WC (P6̄m2), freestanding 0.71-nm-thick (0001)-oriented thin film, ordered array of 6.8 oxygen adatoms per nm² on the upper face of 5 atomic layers ending in tungsten on both sides by r²SCAN (remark: not checked against measurements) → adsorption energy per O atom relative to ½ O₂ (negative = bound, no ZPE) -4.79 eV